DFT results

With RPBE ΔSCF on r²SCAN+rVV10 geometries, we obtain for a surface Ni atom (bonded to 4 Si, and to 2 C of the adsorbate; 0.3 Å above the adsorbate-free surface's top heavy atom) beside intact adsorbed thiophene on bare (010) surface of NiSi (space group Pnma, b < a and b < c) (coverage 0.89 per nm²) (remark: its lab check passed, but had no case like this; the thin slab distorts; the surface is metastable, as it has a lower form) a binding energy offset of the nickel 2p3/2 photoemission peak from the substrate's own peak of -0.48 eV.